DFT results

Calculations on layered hexagonal (held flat) GaN with Li on 12.5% of the cation sites and Ta on 12.5% of the cation sites (stress-free, one quasi-random Ga36Li6Ta6N48 cell) with r2SCAN+rVV10 (remark: not checked against measurements) yield a ΔE relative to wurtzite of 196.9 meV per formula unit.
Calculations on zinc-blende-type ZnO alloyed with Li and In at cation fractions of 16.7% and 16.7%, respectively (0 GPa, Zn32Li8In8O48 quasirandom supercell, single configuration) with LDA (remark: not checked against measurements) yield a ΔE relative to wurtzite of 4.1 meV per formula unit.
With r2SCAN+rVV10, we obtain for zinc blende BeO doped with 4.17% Mg on the cation sites (0 GPa, Be46Mg2O48 quasirandom supercell, single configuration) (remark: not checked against measurements) a ΔE relative to wurtzite of 18.1 meV per formula unit.
With LDA, we obtain for zinc blende GaN with Zn on 16.7% of the cation sites and Ge on 16.7% of the cation sites (stress-free, one quasi-random Ga32Zn8Ge8N48 cell) (remark: not checked against measurements) a ΔE relative to wurtzite of -14.7 meV per formula unit.
With LDA, we obtain for zinc blende GaN doped with 8.33% Cr on the cation sites (0 GPa, Ga44Cr4N48 quasirandom supercell, single configuration) (remark: not checked against measurements) a ΔE relative to wurtzite of -9.3 meV per formula unit.
Calculations on B1-phase GaN with Fe occupying 4.17% of cation sites (0 GPa, Ga46Fe2N48 quasirandom supercell, single configuration) with HSE06 on r2SCAN+rVV10 geometries (remark: the same calculation in r2SCAN+rVV10 missed its lab check) yield a ΔE relative to wurtzite of 921.7 meV per formula unit.
Calculations on AlN in the NaCl (B1) structure containing 25% magnesium and 25% germanium on the metal sites (0 GPa, Al24Mg12Ge12N48 quasirandom supercell, single configuration) with PBEsol (remark: the same calculation in r2SCAN+rVV10 missed its lab check) yield a ΔE relative to wurtzite of 260.2 meV per formula unit.
Calculations on zinc-blende-type Al0.75Sc0.25N alloyed with Zn and Zr at cation fractions of 2.08% and 2.08%, respectively (0 GPa, Al34Sc12ZrZnN48 quasirandom supercell, single configuration) with r2SCAN+rVV10 (remark: not checked against measurements) yield a ΔE relative to wurtzite of 106.8 meV per formula unit.
With LDA, we obtain for layered hexagonal (held flat) AlN with Ga on 4.17% of the cation sites and La on 4.17% of the cation sites (stress-free, one quasi-random Al44Ga2La2N48 cell) (remark: not checked against measurements) a ΔE relative to wurtzite of 235.7 meV per formula unit.
With LDA, we obtain for zinc-blende-type GaN alloyed with Mg and Sn at cation fractions of 4.17% and 4.17%, respectively (0 GPa, Ga44Mg2Sn2N48 quasirandom supercell, single configuration) (remark: not checked against measurements) a ΔE relative to wurtzite of 20.3 meV per formula unit.
Calculations on (Si, C)-codoped rock-salt Al0.67Sc0.33N with 2.08% of the cations replaced by Si and 2.08% of the anions by C (0 GPa, Al31Sc16SiCN47 quasirandom supercell, single configuration) with r2SCAN+rVV10 (remark: this method missed its lab check) yield a ΔE relative to wurtzite of 128.8 meV per formula unit.
With PBEsol, we obtain for (Zn, W) co-doped layered hexagonal GaN with 37.5% Zn and 12.5% W on the cation sites, layers held flat (0 GPa, Ga24Zn18W6N48 quasirandom supercell, single configuration) (remark: not checked against measurements; a structure has almost no gap, so the k-mesh may be too coarse; an electronic state is unsure) a ΔE relative to wurtzite of 199.2 meV per formula unit.
Calculations on zinc blende ZnO with Se on 4.17% of the anion sites (stress-free, Zn48O46Se2 cell) with PBEsol (remark: not checked against measurements) yield a ΔE relative to wurtzite of 15.0 meV per formula unit.
With r2SCAN+rVV10, we obtain for planar-constrained hexagonal h-ZnO doped with Ge on 4.17% of cation sites and charge-balanced by 4.17% cation vacancies (0 GPa, Zn44Ge2O48 quasirandom supercell, single configuration) (remark: not checked against measurements) a ΔE relative to wurtzite of 79.3 meV per formula unit.
Calculations on GaN in the NaCl (B1) structure containing 25% magnesium and 8.33% tungsten on the metal sites (0 GPa, Ga32Mg12W4N48 quasirandom supercell, single configuration) with r2SCAN (remark: the same calculation in r2SCAN+rVV10 missed its lab check) yield a ΔE relative to wurtzite of 444.4 meV per formula unit.
With r2SCAN+rVV10, we obtain for (Ca, Sn) co-doped layered hexagonal AlN with 4.17% Ca and 4.17% Sn on the cation sites, layers held flat (0 GPa, Al44Ca2Sn2N48 quasirandom supercell, single configuration) (remark: not checked against measurements) a ΔE relative to wurtzite of 232.8 meV per formula unit.
Calculations on zinc blende AlN with P on 8.33% of the anion sites (unstrained Al48P4N44 supercell) with r2SCAN (remark: not checked against measurements) yield a ΔE relative to wurtzite of 45.3 meV per formula unit.
With PBEsol, we obtain for Al0.67Sc0.33N in the NaCl (B1) structure containing 8.33% calcium and 8.33% titanium on the metal sites (0 GPa, Al24Sc16Ti4Ca4N48 quasirandom supercell, single configuration) (remark: the same calculation in r2SCAN+rVV10 missed its lab check) a ΔE relative to wurtzite of -11.1 meV per formula unit.
Calculations on zinc-blende-type AlN alloyed with Mg and Zr at cation fractions of 25% and 25%, respectively (0 GPa, Al24Mg12Zr12N48 quasirandom supercell, single configuration) with r2SCAN+rVV10 (remark: not checked against measurements) yield a ΔE relative to wurtzite of 173.8 meV per formula unit.
Calculations on zinc-blende-type AlN alloyed with Sr and Ge at cation fractions of 12.5% and 12.5%, respectively (0 GPa, Al36Sr6Ge6N48 quasirandom supercell, single configuration) with PBEsol (remark: not checked against measurements) yield a ΔE relative to wurtzite of 29.8 meV per formula unit.
With PBEsol, we obtain for AlN in the NaCl (B1) structure containing 4.17% boron and 4.17% gadolinium on the metal sites (0 GPa, Al44B2Gd2N48 quasirandom supercell, single configuration) (remark: the same calculation in r2SCAN+rVV10 missed its lab check) a ΔE relative to wurtzite of 285.4 meV per formula unit.
Calculations on GaN in the NaCl (B1) structure containing 8.33% lithium and 16.7% silicon on the metal sites (0 GPa, Ga36Si8Li4N48 quasirandom supercell, single configuration) with LDA (remark: the same calculation in r2SCAN+rVV10 missed its lab check) yield a ΔE relative to wurtzite of 710.0 meV per formula unit.
With HSE06 on r2SCAN+rVV10 geometries, we obtain for (Be, Si) co-doped layered hexagonal GaN with 12.5% Be and 12.5% Si on the cation sites, layers held flat (0 GPa, Ga36Be6Si6N48 quasirandom supercell, single configuration) (remark: not checked against measurements) a ΔE relative to wurtzite of 465.9 meV per formula unit.
With PBEsol, we obtain for layered hexagonal (held flat) GaN with Li on 4.17% of the cation sites and Nb on 4.17% of the cation sites (stress-free, one quasi-random Ga44Li2Nb2N48 cell) (remark: not checked against measurements) a ΔE relative to wurtzite of 362.5 meV per formula unit.
With r2SCAN, we obtain for zinc-blende-type AlN alloyed with Li and Ta at cation fractions of 16.7% and 16.7%, respectively (0 GPa, Al32Li8Ta8N48 quasirandom supercell, single configuration) (remark: not checked against measurements) a ΔE relative to wurtzite of 42.1 meV per formula unit.
Calculations on planar-constrained hexagonal h-Zn0.67Mg0.33O doped with Al on 8.33% of cation sites and charge-balanced by 4.17% cation vacancies (0 GPa, Zn26Mg16Al4O48 quasirandom supercell, single configuration) with r2SCAN+rVV10 (remark: not checked against measurements) yield a ΔE relative to wurtzite of 3.9 meV per formula unit.
With LDA, we obtain for B1-phase ZnS with Cd occupying 41.7% of cation sites (0 GPa, Zn28Cd20S48 quasirandom supercell, single configuration) (remark: the same calculation in r2SCAN+rVV10 missed its lab check) a ΔE relative to wurtzite of 359.9 meV per formula unit.
With r2SCAN+rVV10, we obtain for AlN in the NaCl (B1) structure containing 8.33% lithium and 8.33% phosphorus on the metal sites (0 GPa, Al40Li4P4N48 quasirandom supercell, single configuration) (remark: this method missed its lab check) a ΔE relative to wurtzite of 221.9 meV per formula unit.